Simulation summary

NbVFe2 [P4/mmm], (110) surface, 5.9 Å film | r²SCAN (remark: doubtful) | work function φ 4.36 eV
HfZrMoZn(110) [P4mm], 4.8-Å-thick slab | r²SCAN | work function φ 4.16 eV
Ti5GeSb2(101) [I4/mcm], 11.5-Å-thick slab | DFT-LDA | work function φ 4.01 eV
Sc2FeIn(110) [P4/mmm], 4.5-Å-thick slab | TASK | work function φ 2.85 eV
arsenopyrite-type rhodium diantimonide(001), 6.0-Å-thick slab | r²SCAN (remark: doubtful) | work function φ 4.28 eV
RuBiSb(100) [P21/c], 11.4-Å-thick slab | r²SCAN | work function φ 4.36 eV
PtNiAl3(11-20) [P3m1], 4.1-Å-thick slab | r²SCAN | work function φ 4.73 eV
HfZrS2Te2, neutral hafnium vacancy in a sheet, 36 atoms per supercell | HSE | work function φ 6.15 eV
Ba4PtP(001) [C2/c], 6.3-Å-thick slab | GGA-PBEsol | work function φ 2.36 eV
Ni2CuAl3(110) [P4/mmm], 8.2-Å-thick slab | DFT-LDA | work function φ 4.84 eV
TiVMo2N4 [P3m1], (11-20) surface, 5.6 Å film | EV93 | work function φ 3.24 eV
Nb7Ru(100) [I4/mmm], 11.4-Å-thick slab | GGA-PBEsol | work function φ 4.48 eV
VRuGa(110) [I4mm], 10.6-Å-thick slab | HSE | work function φ 4.77 eV
Ru5Rh, film with its surfaces parallel to the (100) planes, t_film ≈ 12 Å, surface ∥ parent {10-11}_hex, Ag replacing the outermost Ru | r²SCAN | work function φ 4.87 eV
LaPdAuGe2 [P4/nmm], (100) surface, 6.6 Å film | HSE | work function φ 4.10 eV
MnFe2Ga [Immm], (010) surface, 10.0 Å film | GGA-PBEsol | work function φ 4.52 eV